DFT results

| crystal | space group | functional | result |
|---|---|---|---|
| Th4SnO6 | I4/mmm, tetragonal | r2SCAN meta-GGA | density 9.91 g/cm³; energy above competing phases 9 meV/atom; cohesive energy 7.55 eV/atom; states at Fermi level 0.06 per eV per atom |
| HfZr2O3 | P-62m, hexagonal | r2SCAN meta-GGA | density 8.91 g/cm³; cohesive energy 7.24 eV/atom; states at Fermi level 0.009 per eV per atom |